Computed values

When a-InGaZnO (In:Ga:Zn = 1:2:1) with one O atom replaced by F (charge +1, as a fluoride ion, with F bonded to Ga at 1.88 Å, Ga at 2.24 Å) is calculated with DFT-r2SCAN (remark: a learned potential made the glass), the highest harmonic wavenumber of the defect's atoms, with the host held is 433 cm-1 and the Bader charge of that F is -0.79 e.
We ran DFT-r2SCAN on a-InGaZnO (In:Ga:Zn = 2:1:2) with one O atom replaced by F (charge -1, as a fluoride ion, with two electrons trapped near it, with F bonded to Ga at 1.83 Å, In at 2.27 Å, Zn at 2.41 Å) (remark: a learned potential made the glass; in a larger cell the conduction band may take its electrons) and found that its highest harmonic wavenumber of the defect's atoms, with the host held is 488 cm-1 and its Bader charge of that F is -0.79 e.
When Cl on O's site in amorphous Ga2O3 (charge +1, as a chloride ion, with Cl bonded to Ga at 2.31 Å, Ga at 2.43 Å, Ga at 2.43 Å) is calculated with DFT-r2SCAN (remark: a learned potential made the glass), the highest harmonic wavenumber of the defect's atoms, with the host held is 298 cm-1 and the Bader charge of that Cl is -0.62 e.
We ran DFT-r2SCAN on the N dopant at the O site of amorphous Ga-Zn-O with cation ratio Ga:Zn = 1:5 (charge -1, as a nitride ion, with N bonded to Zn at 1.87 Å, Zn at 1.89 Å, Zn at 1.89 Å, Zn at 1.94 Å) (remark: a learned potential made the glass) and found that its highest harmonic wavenumber of the defect's atoms, with the host held is 695 cm-1 and its Bader charge of that N is -1.51 e.
When F occupying the oxygen site in a-InGaZnO4 cooled from the melt at 270 K/ps (charge +1, as a fluoride ion, with F bonded to Ga at 1.91 Å, In at 2.30 Å, In at 2.51 Å) is calculated with DFT-r2SCAN (remark: a learned potential made the glass), the highest harmonic wavenumber of the defect's atoms, with the host held is 425 cm-1 and the Bader charge of that F is -0.80 e.
We ran DFT-r2SCAN on interstitial Cl in amorphous In-Ga-Zn oxide (In:Ga:Zn = 10:1:1) (charge -1, as a chloride ion, with Cl bonded to Ga at 2.30 Å, In at 2.79 Å, In at 2.90 Å, In at 2.93 Å) (remark: a learned potential made the glass) and found that its highest harmonic wavenumber of the defect's atoms, with the host held is 286 cm-1 and its Bader charge of that Cl is -0.67 e.
We ran DFT-r2SCAN on a single absorbed water molecule in amorphous In2O3 (as H2O or 2 OH) (charge 0, as two hydroxyls, with O bonded to In at 2.15 Å, In at 2.17 Å, In at 2.19 Å, and O bonded to In at 2.14 Å, In at 2.17 Å) (remark: a learned potential made the glass) and found that its highest harmonic wavenumber of the defect's atoms, with the host held is 3424 cm-1 and its mean Bader charge of that O is -1.29 e.
We ran DFT-r2SCAN on interstitial F in amorphous In-Ga oxide (In:Ga = 3:1) (charge -1, as a fluoride ion, with F bonded to Ga at 2.02 Å, In at 2.39 Å, In at 2.44 Å) (remark: a learned potential made the glass) and found that its highest harmonic wavenumber of the defect's atoms, with the host held is 328 cm-1 and its Bader charge of that F is -0.80 e.
We ran DFT-r2SCAN on the H2O/2OH defect from one additional water molecule in amorphous In-Ga-Zn-O (cation composition 5:1:3) (charge 0, as two hydroxyls, with O bonded to Zn at 2.06 Å, In at 2.23 Å, In at 2.24 Å, and O bonded to Zn at 2.08 Å, In at 2.15 Å, In at 2.51 Å) (remark: a learned potential made the glass) and found that its highest harmonic wavenumber of the defect's atoms, with the host held is 3740 cm-1 and its mean Bader charge of that O is -1.27 e.
When N on O's site in amorphous In-Ga-Zn oxide (In:Ga:Zn = 4:2:3) (charge -1, as a nitride ion, with N bonded to Ga at 1.88 Å, Zn at 2.02 Å, Zn at 2.09 Å, In at 2.22 Å) is calculated with DFT-r2SCAN (remark: a learned potential made the glass), the highest harmonic wavenumber of the defect's atoms, with the host held is 614 cm-1 and the Bader charge of that N is -1.55 e.
We ran DFT-r2SCAN on a-InGaZnO (In:Ga:Zn = 1:1:4) with one O atom replaced by N (charge -1, as a nitride ion, with N bonded to Ga at 1.90 Å, Ga at 1.95 Å, Zn at 2.01 Å, Ga at 2.05 Å) (remark: a learned potential made the glass) and found that its highest harmonic wavenumber of the defect's atoms, with the host held is 649 cm-1 and its Bader charge of that N is -1.60 e.
When F interstitial in amorphous In-Ga-Zn-O (In:Ga:Zn = 2:1:3) (charge -1, as a fluoride ion, with F bonded to Zn at 2.02 Å, In at 2.14 Å, Zn at 2.40 Å) is calculated with DFT-r2SCAN (remark: a learned potential made the glass), the highest harmonic wavenumber of the defect's atoms, with the host held is 383 cm-1 and the Bader charge of that F is -0.79 e.